Computed values

Calculations on SiBrCH3(a) → SiCH3(a) + Br(a) on the Si-terminated (112) face of the tetragonal polymorph of MoSi2 with rev-vdW-DF2 yield a Si-Br distance in the transition state (breaking bond) of 2.44 Å, a magnitude of the transition state's imaginary frequency (rigid slab) of 32 cm-1, a net Bader charge on the adsorbate in the transition state of -0.14 e and a zero-point correction to the forward barrier of -0.01 eV.

Calculations on SiBr2Cl2_ads → SiBrCl2_ads + Br_ads on silicon-terminated TiSi2(111) with the C54 structure with rev-vdW-DF2 yield a Si-Br distance in the transition state (breaking bond) of 2.43 Å, a magnitude of the transition state's imaginary frequency (rigid slab) of 71 cm-1, a net Bader charge on the adsorbate in the transition state of -0.33 e and a zero-point correction to the forward barrier of -0.03 eV.